Relaxed structures from a DFT study of these cases:
- P on Si's site with added H near the interface of SiO2 on the polar faces of 4H-SiC
- P on Si's site near the interface of SiO2 on the polar faces of 4H-SiC

They can include metastable forms and reference structures, such as a clean host or a free molecule. Learned potentials proposed many of the starting structures, and made any amorphous part.

A periodic cell (C91H8O63PSi119, charge +3), relaxed in r2SCAN:
282
Lattice="11.0972 0 0 -0.4268 11.089 0 -0.8096 0.6209 25.9901" pbc="T T T"
C 4.053 4.633 0.494
C 4.927 1.632 0.638
C 3.171 7.625 0.612
C 10.85 0.11 0.747
C 7.963 1.041 0.71
C 1.882 2.383 0.744
C 0.957 5.288 0.691
C 6.162 6.859 0.687
C 8.279 9.027 0.687
C 2.316 10.561 0.743
C 10.007 3.044 0.766
C 7.023 3.883 0.762
C 9.193 6.052 0.775
C 0.188 8.29 0.786
C 5.301 9.815 0.768
Si 3.62 2.902 1.221
Si 2.754 5.866 1.158
Si 6.58 2.173 1.337
Si 5.727 5.132 1.28
Si 7.843 7.339 1.341
Si 4.873 8.089 1.32
Si 1.9 8.827 1.33
Si 7.024 10.323 1.254
Si 4.026 11.046 1.349
Si 1.454 0.661 1.364
Si 0.591 3.57 1.371
Si 8.727 4.307 1.373
Si -0.226 6.608 1.431
Si 9.977 9.508 1.364
Si 9.63 1.363 1.484
C 2.744 5.842 3.116
C 1.468 0.667 3.248
C 6.596 2.146 3.226
C 3.618 2.895 3.153
C 0.616 3.607 3.249
C 8.733 4.355 3.247
C 5.724 5.108 3.184
C 7.879 7.314 3.221
C 4.879 8.069 3.208
C 1.905 8.803 3.224
C 10.002 9.52 3.248
C 7.035 10.307 3.181
C 4.035 11.032 3.232
C 9.6 1.387 3.321
C -0.223 6.569 3.275
Si 3.182 1.178 3.848
Si 5.304 3.385 3.833
Si 2.338 4.124 3.812
Si 7.431 5.592 3.84
Si 4.444 6.341 3.816
Si 1.496 7.076 3.847
Si 6.588 8.571 3.83
Si 6.167 0.426 3.856
Si 0.208 1.894 3.911
Si 8.296 2.633 3.882
Si 10.441 4.841 3.876
Si 9.578 7.811 3.878
Si 3.605 9.308 3.86
Si 0.619 10.03 3.872
Si 8.723 10.753 3.89
C 5.312 3.377 5.735
C 2.342 4.123 5.726
C 7.438 5.594 5.736
C 4.449 6.34 5.722
C 6.595 8.558 5.739
C 6.172 0.413 5.75
C 3.185 1.169 5.753
C 0.201 1.896 5.787
C 8.298 2.638 5.772
C 10.442 4.848 5.759
C 1.484 7.07 5.751
C 9.584 7.809 5.762
C 3.608 9.299 5.756
C 0.623 10.029 5.768
C 8.725 10.756 5.773
Si 7.872 7.317 6.345
Si 1.485 0.667 6.4
Si 9.582 1.397 6.383
Si 6.586 2.135 6.375
Si 3.612 2.887 6.383
Si 0.642 3.624 6.375
Si 8.729 4.37 6.352
Si 5.723 5.106 6.353
Si 2.759 5.838 6.379
Si -0.227 6.574 6.353
Si 4.884 8.061 6.369
Si 1.907 8.797 6.388
Si 10.014 9.537 6.393
Si 7.019 10.276 6.394
Si 4.038 11.023 6.389
C 5.718 5.112 8.239
C 1.48 0.671 8.29
C 9.573 1.406 8.257
C 6.591 2.132 8.258
C 3.614 2.886 8.283
C 0.646 3.628 8.257
C 8.744 4.42 8.259
C 2.744 5.845 8.277
C -0.273 6.568 8.261
C 7.907 7.292 8.252
C 4.898 8.059 8.264
C 1.902 8.787 8.278
C 10.012 9.543 8.278
C 7.02 10.269 8.285
C 4.037 11.018 8.285
P 9.162 6.113 8.833
Si 7.878 0.916 8.926
Si 4.884 1.651 8.948
Si 1.916 2.397 8.933
Si 10.056 3.108 8.867
Si 6.975 3.864 8.851
Si 4.024 4.605 8.926
Si 1.053 5.332 8.928
Si 6.156 6.817 8.904
Si 3.192 7.562 8.926
Si 0.193 8.317 8.916
Si 8.311 9.056 8.919
Si 5.311 9.781 8.931
Si 2.332 10.521 8.923
Si -0.66 11.276 8.916
C 9.158 6.109 10.619
C 10.054 3.092 10.721
C 6.978 3.847 10.693
C 7.879 0.923 10.83
C 1.907 2.412 10.835
C 4.037 4.61 10.828
C 1.052 5.341 10.826
C 6.163 6.829 10.789
C 3.192 7.568 10.827
C 0.19 8.297 10.795
C 8.298 9.045 10.801
C 5.309 9.784 10.83
C 2.326 10.524 10.807
C -0.668 11.276 10.803
C 4.878 1.651 10.872
Si 8.72 4.338 11.11
Si 1.471 0.679 11.428
Si 5.764 5.095 11.412
Si -0.245 6.566 11.408
Si 7.866 7.312 11.399
Si 1.896 8.804 11.439
Si 10.012 9.55 11.419
Si 9.584 1.423 11.477
Si 6.6 2.161 11.471
Si 3.599 2.904 11.522
Si 0.605 3.622 11.483
Si 2.765 5.847 11.477
Si 4.896 8.066 11.485
Si 7.015 10.284 11.46
Si 4.018 11 11.498
C 8.749 4.351 12.829
C 1.479 0.678 13.276
C 5.82 5.08 13.281
C -0.291 6.535 13.295
C 7.908 7.267 13.281
C 1.877 8.796 13.304
C 10.018 9.561 13.277
C 7.022 10.28 13.338
C 9.586 1.454 13.441
C 6.623 2.178 13.393
C 0.567 3.627 13.419
C 2.785 5.859 13.373
C 4.922 8.054 13.415
C 4.02 10.978 13.409
C 3.586 2.922 13.474
Si 7.634 5.443 13.821
Si 8.354 2.887 13.899
Si 10.196 4.798 13.874
Si 1.417 7.076 13.918
Si 9.595 7.822 13.869
Si 0.617 10.051 13.914
Si 6.166 0.43 13.993
Si 3.163 1.149 13.989
Si 0.227 1.876 14.022
Si 5.348 3.416 13.993
Si 4.554 6.301 13.953
Si 6.661 8.53 13.984
Si 8.726 10.78 13.959
Si 2.244 4.199 14.076
Si 3.553 9.217 14.062
C 8.715 4.417 15.158
H 1.232 7.138 15.362
O 9.537 7.946 15.491
O 6.049 0.433 15.597
O 2.959 1.026 15.61
O 5.521 3.631 15.612
O 4.802 6.163 15.569
O 6.996 8.555 15.604
O 0.668 10.221 15.55
O 8.733 10.517 15.58
O 0.438 1.668 15.669
O 1.975 4.485 15.676
O 3.318 8.931 15.662
H 8.692 4.452 16.244
Si 8.488 9.007 16.164
Si 1.534 0.55 16.256
Si 5.185 4.915 16.556
Si 2.386 5.13 17.127
O 2.432 6.746 17.094
Si 3.074 8.241 17.14
Si 6.226 0.74 17.17
H 10.425 1.795 17.159
O 7.456 1.777 17.305
O 3.868 4.56 17.414
O 6.273 5.287 17.677
O 8.758 8.959 17.723
O 4.889 1.444 17.766
O 4.541 8.172 17.791
O 1.226 11.513 17.847
O 6.09 10.389 17.863
O 10.011 1.519 17.986
O 2.082 9.111 18.071
O 1.489 4.571 18.346
Si 8.597 2.156 18.393
O 8.72 3.779 18.502
Si 5.58 9.057 18.647
O 8.954 6.481 18.697
Si 8.39 7.98 18.959
Si 1.471 10.325 18.959
O 6.777 8.055 19.053
Si 4.559 2.211 19.165
O 2.995 2.596 19.286
Si 5.889 5.037 19.281
O 5.495 3.479 19.42
Si 8.708 5.075 19.48
O 0.048 10.02 19.645
Si 1.881 3.687 19.668
O 8.129 1.464 19.781
H 4.834 5.928 19.753
O 4.848 9.553 19.984
O 7.241 5.227 20.15
O 0.532 2.977 20.218
O 2.495 10.661 20.187
O 4.964 1.159 20.317
O 9.042 8.583 20.295
O 9.813 4.866 20.633
Si 4.05 10.758 20.677
Si 10.078 9.705 20.814
O 2.43 4.645 20.889
Si 8.654 1.175 21.274
Si -0.522 3.597 21.294
O 9.239 10.995 21.312
O 9.506 2.482 21.738
O 1.056 6.711 21.748
O -0.23 9.053 22.079
O 7.346 0.931 22.226
Si 1.638 5.252 22.167
O 4.508 10.651 22.234
O 0.39 4.234 22.507
Si 0.196 7.659 22.733
Si 5.614 11.511 23.055
O 9.961 6.813 23.183
O 2.512 5.517 23.516
O 5.221 1.552 23.847
O 1.131 7.926 24.045
O 8.814 4.467 24.095
O 4.119 3.702 24.223
O 9.759 2.029 24.311
O 5.084 5.984 24.31
O 3.942 8.184 24.261
O 6.7 8.225 24.282
O 2.403 10.124 24.331
O 8.713 10.365 24.327
O 6.152 10.638 24.306
O 0 11.23 24.323
O 2.607 1.599 24.364
Si 9.584 5.879 24.422
Si 3.675 5.178 24.58
Si 4.07 2.203 24.729
Si 2.442 8.563 24.736
Si 5.324 7.51 24.795
Si 7.316 9.667 24.81
Si 1.5 11.322 24.879
Si 9.633 11.619 24.86
Si 8.79 3.118 25.02
O 7.436 2.134 25.321
O -0.112 5.703 25.283
O 8.57 6.773 25.355
H 0.991 3.017 25.638
H 6.243 4.488 25.657
H -0.64 8.861 25.681
H 4.461 10.445 25.665

A periodic cell (C91H8O63PSi119, charge -1), relaxed in r2SCAN:
282
Lattice="11.0972 0 0 -0.4268 11.089 0 -0.8096 0.6209 25.9901" pbc="T T T"
C 4.057 4.622 0.503
C 4.927 1.621 0.641
C 3.168 7.611 0.624
C 7.957 1.028 0.728
C 0.969 5.288 0.725
C 6.155 6.849 0.697
C 8.273 9.013 0.696
C 10.848 0.097 0.754
C 1.882 2.369 0.752
C 10.012 3.038 0.775
C 7.028 3.876 0.769
C 9.179 6.052 0.809
C 0.18 8.273 0.797
C 5.3 9.802 0.776
C 2.314 10.546 0.751
Si 3.621 2.884 1.235
Si 2.75 5.84 1.174
Si 6.592 2.161 1.345
Si 5.736 5.115 1.296
Si 4.875 8.072 1.335
Si 1.891 8.803 1.342
Si 7.029 10.307 1.268
Si 1.456 0.648 1.376
Si 0.602 3.565 1.383
Si 8.733 4.302 1.387
Si -0.23 6.57 1.436
Si 7.851 7.306 1.353
Si 9.98 9.485 1.376
Si 4.03 11.028 1.36
Si 9.63 1.351 1.489
C 2.747 5.83 3.124
C 6.589 2.135 3.226
C 3.616 2.885 3.158
C 5.725 5.097 3.191
C 7.872 7.303 3.231
C 4.875 8.058 3.214
C 1.902 8.79 3.225
C 7.03 10.297 3.182
C 4.031 11.021 3.236
C 1.466 0.655 3.252
C 9.6 1.373 3.318
C 0.614 3.595 3.256
C 8.731 4.338 3.252
C -0.226 6.555 3.286
C 9.997 9.506 3.253
Si 5.307 3.372 3.843
Si 2.335 4.112 3.823
Si 4.446 6.326 3.828
Si 6.59 8.557 3.84
Si 6.168 0.414 3.862
Si 3.182 1.164 3.856
Si 0.205 1.881 3.92
Si 8.294 2.616 3.892
Si 10.434 4.824 3.897
Si 7.438 5.573 3.86
Si 1.491 7.058 3.855
Si 9.578 7.789 3.891
Si 3.603 9.292 3.869
Si 0.619 10.013 3.878
Si 8.721 10.738 3.895
C 6.167 0.399 5.75
C 5.31 3.367 5.74
C 2.338 4.113 5.731
C 7.441 5.573 5.743
C 4.449 6.33 5.728
C 6.589 8.551 5.738
C 3.183 1.161 5.755
C 0.197 1.884 5.79
C 8.291 2.615 5.756
C 10.431 4.83 5.768
C 1.486 7.062 5.75
C 9.582 7.796 5.772
C 3.603 9.288 5.76
C 0.625 10.019 5.763
C 8.718 10.743 5.766
Si 1.479 0.658 6.404
Si 9.569 1.384 6.39
Si 6.587 2.122 6.382
Si 3.611 2.882 6.386
Si 0.63 3.618 6.386
Si 8.722 4.344 6.439
Si 5.731 5.098 6.366
Si 2.755 5.833 6.386
Si -0.227 6.552 6.364
Si 7.86 7.3 6.353
Si 4.884 8.053 6.377
Si 1.9 8.788 6.406
Si 10.012 9.537 6.393
Si 7.018 10.264 6.41
Si 4.036 11.012 6.394
C 5.721 5.094 8.245
C -0.175 6.577 8.228
C 7.825 7.349 8.215
C 10.031 9.587 8.246
C 1.49 0.67 8.292
C 9.581 1.376 8.258
C 6.559 2.107 8.26
C 3.608 2.879 8.284
C 0.636 3.611 8.26
C 8.704 4.267 8.252
C 2.749 5.836 8.284
C 4.888 8.053 8.271
C 1.896 8.797 8.292
C 7.027 10.273 8.297
C 4.032 11.008 8.289
Si 9.999 3.114 8.829
Si 7.021 3.844 8.818
Si 7.872 0.912 8.905
Si 4.879 1.64 8.931
Si 1.905 2.397 8.921
Si 4.033 4.601 8.914
Si 1.041 5.322 8.909
Si 6.159 6.806 8.886
Si 3.176 7.569 8.916
Si 0.131 8.31 8.922
Si 8.364 9.024 8.921
Si 5.323 9.78 8.919
Si 2.33 10.513 8.915
Si -0.659 11.279 8.892
P 9.314 6.743 9.028
C 10.055 3.092 10.702
C 6.973 3.849 10.68
C 9.169 6.154 10.684
C 7.876 0.931 10.826
C 1.908 2.412 10.832
C 4.035 4.612 10.826
C 1.044 5.347 10.826
C 6.172 6.832 10.791
C 3.193 7.57 10.829
C 0.207 8.311 10.816
C 8.291 9.068 10.82
C 5.31 9.787 10.832
C 2.329 10.53 10.81
C -0.664 11.279 10.797
C 4.877 1.651 10.867
Si 8.732 4.363 11.029
Si 1.471 0.679 11.41
Si 9.589 1.432 11.44
Si 6.604 2.172 11.439
Si 0.596 3.62 11.449
Si 5.773 5.09 11.385
Si -0.236 6.586 11.432
Si 7.871 7.335 11.422
Si 1.904 8.809 11.429
Si 10.015 9.553 11.407
Si 7.018 10.296 11.447
Si 3.6 2.903 11.496
Si 2.763 5.846 11.454
Si 4.903 8.064 11.463
Si 4.022 11.003 11.479
C 8.743 4.371 12.779
C 1.477 0.685 13.276
C 5.814 5.088 13.273
C -0.28 6.547 13.326
C 7.898 7.286 13.312
C 1.884 8.806 13.312
C 10.016 9.572 13.285
C 7.017 10.294 13.345
C 9.584 1.465 13.43
C 6.62 2.188 13.38
C 0.565 3.633 13.413
C 2.783 5.865 13.368
C 4.92 8.063 13.418
C 4.021 10.99 13.409
C 3.583 2.928 13.468
Si 8.358 2.899 13.846
Si 10.191 4.799 13.836
Si 7.638 5.444 13.784
Si 4.555 6.305 13.927
Si 1.429 7.084 13.914
Si 9.597 7.83 13.868
Si 0.62 10.055 13.898
Si 8.727 10.795 13.939
Si 6.169 0.443 13.968
Si 3.163 1.156 13.967
Si 0.222 1.883 13.995
Si 5.349 3.42 13.962
Si 2.246 4.201 14.044
Si 6.657 8.543 13.982
Si 3.56 9.227 14.041
C 8.715 4.407 15.12
H 1.274 7.157 15.362
O 9.536 7.965 15.503
O 6.05 0.453 15.589
O 2.958 1.041 15.605
O 5.51 3.626 15.602
O 4.786 6.168 15.564
O 6.984 8.586 15.621
O 0.675 10.22 15.55
O 8.732 10.543 15.579
O 0.425 1.668 15.665
O 1.997 4.485 15.669
O 3.336 8.956 15.668
Si 8.485 9.032 16.144
Si 1.532 0.558 16.227
H 8.693 4.436 16.207
Si 5.185 4.916 16.523
Si 6.213 0.76 17.147
H 10.386 1.742 17.083
Si 2.402 5.136 17.103
O 2.447 6.753 17.116
Si 3.082 8.251 17.119
O 7.436 1.8 17.326
O 3.883 4.571 17.422
O 6.276 5.285 17.657
O 8.755 8.982 17.716
O 1.652 0.425 17.833
O 4.876 1.462 17.757
O 4.543 8.182 17.799
O 6.075 10.419 17.872
O 10.008 1.537 17.951
O 2.093 9.11 18.077
O 1.501 4.587 18.333
Si 8.601 2.162 18.385
O 8.723 3.784 18.521
Si 5.578 9.077 18.639
O 8.95 6.495 18.701
Si 8.392 8.002 18.942
Si 1.479 10.335 18.942
O 6.78 8.078 19.053
Si 4.553 2.224 19.154
O 2.99 2.606 19.293
Si 5.88 5.048 19.25
O 5.487 3.492 19.423
Si 8.7 5.089 19.483
Si 1.879 3.711 19.657
H 4.831 5.944 19.725
O 0.066 10.026 19.656
O 8.157 1.46 19.778
O 4.852 9.564 19.985
O 7.225 5.244 20.135
O 0.521 3.007 20.197
O 2.505 10.68 20.173
O 4.969 1.173 20.303
O 9.048 8.595 20.281
O 9.797 4.88 20.646
Si 4.058 10.773 20.677
Si 10.092 9.7 20.822
O 2.431 4.659 20.882
Si 8.665 1.174 21.28
Si -0.522 3.613 21.295
O 9.253 10.996 21.312
O 9.516 2.485 21.726
O 1.047 6.705 21.752
O -0.233 9.03 22.08
O 7.347 0.935 22.21
Si 1.649 5.256 22.18
O 4.518 10.67 22.227
O 0.406 4.226 22.497
Si 0.189 7.639 22.762
Si 5.622 11.524 23.073
O 9.961 6.793 23.201
O 2.529 5.517 23.51
O 5.218 1.571 23.833
O 1.138 7.912 24.049
O 8.838 4.449 24.09
O 4.087 3.691 24.215
O 9.764 2.019 24.309
O 5.077 5.978 24.308
O 3.932 8.168 24.265
O 6.67 8.238 24.273
O 2.385 10.103 24.329
O 8.706 10.364 24.325
O 6.162 10.646 24.302
O -0.003 11.225 24.325
O 2.619 1.567 24.358
Si 9.588 5.869 24.471
Si 3.673 5.169 24.613
Si 4.067 2.197 24.753
Si 5.317 7.501 24.823
Si 2.44 8.55 24.771
Si 7.314 9.659 24.837
Si 1.496 11.305 24.903
Si 9.631 11.613 24.885
Si 8.799 3.111 25.042
O 7.445 2.13 25.316
O -0.094 5.661 25.28
O 8.541 6.751 25.348
H 0.991 3.002 25.647
H 6.249 4.485 25.665
H -0.65 8.846 25.692
H 4.455 10.432 25.674

A periodic cell (C91H8O63PSi119, charge -1), relaxed in r2SCAN:
282
Lattice="11.0972 0 0 -0.4268 11.089 0 -0.8096 0.6209 25.9901" pbc="T T T"
C 4.061 4.635 0.493
C 4.934 1.634 0.636
C 3.172 7.629 0.621
C 7.961 1.045 0.732
C 1.889 2.383 0.748
C 0.975 5.302 0.722
C 6.159 6.863 0.691
C 8.277 9.029 0.693
C 10.852 0.111 0.752
C 10.014 3.054 0.772
C 7.031 3.892 0.77
C 9.183 6.067 0.803
C 0.185 8.29 0.796
C 5.306 9.816 0.777
C 2.318 10.562 0.751
Si 3.629 2.898 1.227
Si 2.76 5.855 1.166
Si 6.592 2.177 1.345
Si 5.733 5.13 1.291
Si 7.853 7.323 1.343
Si 4.879 8.085 1.333
Si 1.897 8.82 1.338
Si 7.035 10.322 1.271
Si 1.458 0.665 1.374
Si 0.607 3.576 1.378
Si 8.737 4.317 1.377
Si -0.226 6.585 1.429
Si 9.983 9.501 1.372
Si 4.034 11.043 1.357
Si 9.638 1.365 1.489
C 2.75 5.838 3.121
C 6.591 2.145 3.23
C 3.617 2.893 3.156
C 5.724 5.107 3.19
C 7.874 7.313 3.225
C 4.878 8.068 3.216
C 1.904 8.796 3.228
C 7.034 10.303 3.191
C 4.034 11.032 3.236
C 1.467 0.661 3.254
C 9.6 1.386 3.324
C 0.617 3.604 3.254
C 8.733 4.35 3.252
C -0.226 6.568 3.281
C 9.998 9.519 3.254
Si 5.306 3.377 3.835
Si 2.337 4.117 3.817
Si 7.433 5.585 3.843
Si 4.444 6.334 3.817
Si 1.491 7.06 3.849
Si 6.59 8.561 3.836
Si 6.17 0.419 3.858
Si 3.182 1.17 3.853
Si 0.208 1.887 3.91
Si 8.294 2.624 3.886
Si 10.444 4.835 3.879
Si 9.578 7.798 3.877
Si 3.605 9.299 3.862
Si 0.619 10.018 3.876
Si 8.722 10.747 3.893
C 5.303 3.355 5.74
C 2.336 4.098 5.729
C 7.431 5.572 5.737
C 4.441 6.316 5.727
C 6.588 8.533 5.747
C 6.163 0.393 5.753
C 3.178 1.145 5.757
C 0.194 1.873 5.789
C 8.291 2.614 5.772
C 10.433 4.825 5.763
C 1.478 7.047 5.753
C 9.574 7.785 5.765
C 3.599 9.274 5.759
C 0.614 10.005 5.772
C 8.717 10.734 5.778
Si 7.863 7.295 6.349
Si 1.478 0.647 6.401
Si 9.573 1.379 6.384
Si 6.58 2.12 6.378
Si 3.604 2.868 6.383
Si 0.638 3.607 6.376
Si 8.716 4.35 6.352
Si 5.721 5.087 6.358
Si 2.748 5.819 6.378
Si -0.233 6.556 6.357
Si 4.878 8.042 6.373
Si 1.898 8.776 6.388
Si 10.006 9.514 6.393
Si 7.009 10.257 6.395
Si 4.03 11.001 6.389
C 5.718 5.109 8.246
C 1.477 0.665 8.295
C 9.57 1.406 8.261
C 6.59 2.127 8.266
C 3.613 2.884 8.289
C 0.645 3.622 8.258
C 8.742 4.415 8.264
C 2.744 5.839 8.282
C -0.273 6.565 8.266
C 7.902 7.285 8.262
C 4.892 8.057 8.271
C 1.901 8.78 8.284
C 10.007 9.541 8.283
C 7.016 10.262 8.289
C 4.033 11.017 8.29
Si 6.976 3.866 8.843
P 9.167 6.109 8.834
Si 7.876 0.914 8.919
Si 4.883 1.652 8.943
Si 1.912 2.397 8.926
Si 10.054 3.115 8.864
Si 4.026 4.61 8.924
Si 1.05 5.332 8.917
Si 6.15 6.819 8.901
Si 3.19 7.559 8.922
Si 0.19 8.317 8.907
Si 8.308 9.056 8.917
Si 5.307 9.781 8.922
Si 2.329 10.52 8.918
Si -0.665 11.277 8.913
C 9.163 6.126 10.629
C 10.055 3.112 10.722
C 6.988 3.866 10.695
C 7.883 0.938 10.835
C 1.912 2.426 10.838
C 4.041 4.626 10.833
C 1.056 5.358 10.825
C 6.171 6.844 10.796
C 3.196 7.583 10.832
C 0.197 8.316 10.794
C 8.302 9.065 10.804
C 5.314 9.798 10.832
C 2.33 10.54 10.812
C -0.663 11.289 10.806
C 4.884 1.664 10.873
Si 8.731 4.351 11.117
Si 1.476 0.69 11.42
Si 5.771 5.103 11.407
Si -0.243 6.581 11.399
Si 7.877 7.325 11.395
Si 1.902 8.815 11.428
Si 10.018 9.56 11.409
Si 7.021 10.296 11.449
Si 9.594 1.436 11.463
Si 6.603 2.177 11.459
Si 3.607 2.913 11.508
Si 0.607 3.632 11.472
Si 2.771 5.858 11.465
Si 4.901 8.075 11.473
Si 4.024 11.011 11.484
C 8.739 4.36 12.841
C 1.477 0.68 13.281
C 5.813 5.083 13.287
C -0.292 6.54 13.294
C 7.903 7.274 13.289
C 1.876 8.8 13.307
C 10.016 9.568 13.28
C 7.02 10.285 13.341
C 9.584 1.462 13.443
C 6.619 2.185 13.396
C 0.565 3.631 13.423
C 2.779 5.862 13.375
C 4.918 8.058 13.42
C 4.02 10.985 13.412
C 3.58 2.924 13.477
Si 7.631 5.449 13.822
Si 9.596 7.824 13.85
Si 8.355 2.884 13.903
Si 10.199 4.803 13.869
Si 4.551 6.303 13.936
Si 1.414 7.076 13.903
Si 0.618 10.05 13.9
Si 8.728 10.788 13.942
Si 6.169 0.435 13.973
Si 3.163 1.151 13.973
Si 0.226 1.879 14.001
Si 5.345 3.416 13.972
Si 6.66 8.532 13.972
Si 3.556 9.222 14.04
Si 2.247 4.197 14.056
C 8.719 4.41 15.165
H 1.233 7.139 15.35
O 9.538 7.949 15.486
O 6.051 0.436 15.593
O 2.959 1.029 15.609
O 5.502 3.625 15.611
O 4.779 6.166 15.571
O 6.99 8.565 15.608
O 0.669 10.215 15.551
O 8.734 10.525 15.578
O 0.427 1.664 15.669
O 2.003 4.473 15.679
O 3.324 8.947 15.663
Si 8.489 9.011 16.138
Si 1.531 0.55 16.233
H 8.7 4.447 16.251
Si 5.182 4.916 16.533
H 10.389 1.744 17.087
Si 2.399 5.134 17.11
O 2.434 6.751 17.107
Si 3.076 8.246 17.118
Si 6.213 0.751 17.151
O 7.436 1.791 17.325
O 3.881 4.578 17.435
O 6.276 5.283 17.664
O 8.755 8.961 17.708
O 4.876 1.456 17.754
O 4.54 8.175 17.791
O 1.225 11.509 17.837
O 6.074 10.409 17.874
O 10.007 1.53 17.951
O 2.092 9.107 18.077
O 1.496 4.583 18.338
Si 8.6 2.155 18.387
O 8.721 3.776 18.523
Si 5.573 9.067 18.64
O 8.947 6.485 18.703
Si 8.388 7.992 18.943
Si 1.476 10.329 18.947
O 6.776 8.069 19.051
Si 4.552 2.216 19.153
O 2.989 2.603 19.288
Si 5.881 5.039 19.259
O 5.488 3.483 19.421
Si 8.701 5.08 19.488
O 0.059 10.019 19.647
Si 1.879 3.706 19.661
H 4.832 5.935 19.735
O 8.154 1.452 19.777
O 4.841 9.551 19.982
O 7.226 5.232 20.141
O 0.523 2.999 20.2
O 2.499 10.672 20.178
O 4.965 1.162 20.297
O 9.043 8.593 20.278
O 9.802 4.875 20.645
Si 4.054 10.764 20.68
Si 10.09 9.697 20.82
O 2.433 4.655 20.882
Si 8.663 1.17 21.28
Si -0.519 3.608 21.299
O 9.252 10.993 21.307
O 9.515 2.482 21.722
O 1.051 6.704 21.748
O -0.228 9.031 22.072
O 7.343 0.934 22.205
Si 1.652 5.256 22.18
O 4.521 10.663 22.226
O 0.41 4.223 22.496
Si 0.197 7.642 22.76
Si 5.619 11.526 23.073
O 9.967 6.8 23.195
O 2.533 5.519 23.506
O 5.212 1.577 23.82
O 1.148 7.922 24.041
O 8.844 4.462 24.084
O 4.106 3.704 24.208
O 9.759 2.031 24.306
O 5.08 5.995 24.298
O 3.937 8.189 24.261
O 6.674 8.253 24.265
O 2.386 10.122 24.322
O 8.707 10.379 24.318
O 6.162 10.658 24.305
O -0.001 11.241 24.323
O 2.618 1.587 24.355
Si 9.593 5.88 24.469
Si 3.681 5.179 24.609
Si 4.07 2.21 24.749
Si 5.321 7.517 24.818
Si 2.445 8.569 24.769
Si 7.317 9.673 24.835
Si 1.498 11.323 24.903
Si 9.632 11.627 24.884
Si 8.797 3.126 25.041
O 7.439 2.152 25.316
O -0.09 5.674 25.277
O 8.548 6.769 25.341
H 0.997 3.017 25.643
H 6.252 4.497 25.665
H -0.645 8.864 25.691
H 4.464 10.448 25.675
